Computed values

| Crystal | Symmetry | System | Functional | Work function [eV] |
|---|---|---|---|---|
| NbMoPt4 | Pmmm | (110) surface, 9.1 Å film | DFT (PBEsol) | 5.21 |